formula & symmetry & case & functional & remark & result \\
\hline
rhombohedral ordered Cs$_{0.2}$Rb$_{0.8}$I & R-3m & barium substitutional on rubidium (site 2 of 2), sublattice concentration 1/12 & r²SCAN & doubtful: the moment doesn't fit the electron count, so bands are partly filled on this k-mesh & total spin magnetic moment of the cell 0.778 μB; maximum local spin moment 0.183 μB \\
tetragonal SnHgCu$_{2}$Te$_{4}$ & I-42m & rhodium substitutional on tin, sublattice concentration 1/4 & HSE06 & - & calculated largest eigenvalue gap in the neighborhood of the Fermi level 0.241 eV; calculated ε(lowest unoccupied) − ε(highest occupied) 0.000 eV \\
orthorhombic Zn$_{2}$AgPd$_{8}$ & Immm & (001) facet, thickness t = 11.9 Å & PBEsol & - & calculated bandgap 0.00 eV \\
monoclinic TiCuTlTe$_{3}$ & P2$_{1}$/m & - & HSE06 & doubtful: it includes the strain energy of another functional's geometry & formation energy from the elements -0.59 eV/atom \\
cubic MnMoV$_{2}$ & Fm-3m & titanium substitutional on vanadium, 6.25% Ti doping & r²SCAN+SOC & - & D(E) averaged from about 0.4 eV below to about 0.4 eV above E$_{F}$ 0.638 states/eV per atom \\
PdSc & - & film with its surfaces parallel to the (110) planes, ~9 Å thick, outermost Sc replaced by Y & mBEEF & - & D(E) averaged from about 0.2 eV below to about 0.2 eV above E$_{F}$ 0.776 states/eV per atom \\
AlInSe$_{3}$ & - & two-dimensional crystal & LDA & doubtful & E$_{vac}$ − E$_{CBM}$ 5.35 eV \\
trigonal ordered Hf$_{1.5}$Zr$_{0.5}$BiP & P3m1 & - & r²SCAN & - & cell length a 3.846 Å; lattice parameter c 13.39 Å \\
rhombohedral B$_{4}$P$_{2}$AsSb & R3m & - & PET-OMat-S (machine-learned potential) & - & V/N 13.9 Å3/atom \\
tetragonal W$_{2}$VB$_{2}$ & P4/mbm & carbon substitutional on boron, sublattice concentration 1/12 & PBEsol+DMFT & - & highest long-lived on-site d-electron moment in the paramagnetic (PM) phase 0.155 μB; largest instantaneous d-shell moment m$_{inst}$ 1.734 μB \\
tetragonal ordered BaZr$_{0.5}$Ti$_{0.5}$N$_{2}$ & P4mm & carbon substitutional on nitrogen (next to 1 Zr), sublattice concentration 1/16 & r²SCAN+rVV10 & doubtful & total spin magnetic moment of the cell 1 μB \\
AuSb & Fm-3m & neutral Sb-on-Au antisite, 32-atom cell & LDA & doubtful & D(E) averaged from about 0.4 eV below to about 0.4 eV above E$_{F}$ 0.499 states/eV per atom \\